DFT results

WS3 [Imma] by PBE => DOS within ~0.4 eV of EF 0.513 states/eV per atom